Simulation summary

Calculations on the reaction O-H* + Hf(NEtMe)4 → O-Hf(NEtMe)3* + HNEtMe (Hf(NEtMe)4 = tetrakis(ethylmethylamido)hafnium) at a full inhibitor layer of (dimethylamino)trimethylsilane (bound by SiMe3(NMe2) + H* → SiC3H9* + C2H7N; 2.8 per nm²), less one molecule per cell, on amorphous SiO2 surface bearing 4.1 OH groups per nm² (cell footprint 1.45 nm²) with ωB97M-V//r2SCAN+rVV10 (remark: not checked against measurements; from a constrained structure, not a true saddle; one patch of a glass that a learned potential made; the slab has a lower form) yield a transition-state energy (relative to the separated reactants) of -0.66 eV and an activation barrier (from the adsorbed state) of 0.27 eV.
Calculations on interstitial O in amorphous In-Ga-Zn oxide (In:Ga:Zn = 2:1:1) (at a site where it rests at charge 0 as a peroxide ion, with O bonded to Zn at 2.09 Å, Zn at 2.13 Å, In at 2.36 Å, and O bonded to Ga at 1.95 Å, Zn at 2.08 Å, In at 2.36 Å) with DD-PBE0 (remark: a learned potential made the glass; not checked against measurements, and a related check on crystals missed; one site in one model; includes a lasting rearrangement of the glass) yield a transition level below conduction band (0/-2) of 1.34 eV and a transition level above valence band (0/-2) of 1.91 eV.